At the DFT-LDA level, PbCd3Se2S2 in #5 shows a mixing energy relative to PbCd3Se4 and PbCd3S4 in the I-42m structure of -7.002 meV per atom and a harmonic mean of the directional hole effective masses of 0.956 m_e.